PBEsol gives NiBi2O6(001) surface (space group P42/mnm) (film thickness 19.5 Å) a density of states within about 0.2 eV of the Fermi level of 0.402 states/eV per atom and a spin polarisation near the Fermi level of 0.07 %.
HSE06 gives Y2Ir3Ga(10-10) surface (space group P63/mmc) (film thickness 4.7 Å) a density of states within about 0.2 eV of the Fermi level of 0.608 states/eV per atom.
HSE06 predicts that a (001) film of La8PdSn2 (about 13 Å thick (on the ordered crystal's own axes), with Lu for the outermost La) has a density of states within about 0.2 eV of the Fermi level of 0.655 states/eV per atom.
r2SCAN+D3(BJ) gives the (100) surface of ScPd7As2 (space group I4/mmm) (4.0 Å film) a density of states within about 0.2 eV of the Fermi level of 0.510 states/eV per atom.
HISS predicts that Rh2InP(100) surface (space group Pmmn) (film thickness 7.1 Å) has a density of states within about 0.2 eV of the Fermi level of 0.259 states/eV per atom.
PBEsol gives a (010) film of RuCuO4 (about 9 Å thick ({100} on the underlying tetragonal axes), with N for the outermost O) a density of states within about 0.2 eV of the Fermi level of 0.335 states/eV per atom.
HSE06 predicts that TbGa2 (space group P6/mmm) has a density of states within about 0.2 eV of the Fermi level of 0.370 states/eV per atom, a spin polarisation near the Fermi level of -16.80 % and a largest spin moment on one atom of 6.125 μB.
PBEsol predicts that IrCoGe2(110) surface (space group P4/mmm) (film thickness 8.2 Å) has a density of states within about 0.2 eV of the Fermi level of 0.696 states/eV per atom and a largest spin moment on one atom of 0.000 μB.
OFR2 predicts that Ba5Sr4Mg (space group P4/mmm) has a density of states within about 0.2 eV of the Fermi level of 1.454 states/eV per atom.
r²SCAN predicts that PdAsS(001) surface (space group P213) (film thickness 8.9 Å) has a density of states within about 0.2 eV of the Fermi level of 0.439 states/eV per atom.
r²SCAN gives the (001) surface of BaMg2Au (space group Cmcm) (8.4 Å film) a density of states within about 0.2 eV of the Fermi level of 0.560 states/eV per atom.
PBEsol predicts that WMo2O6(100) surface (space group P42/mnm) (film thickness 7.4 Å) has a density of states within about 0.2 eV of the Fermi level of 0.410 states/eV per atom.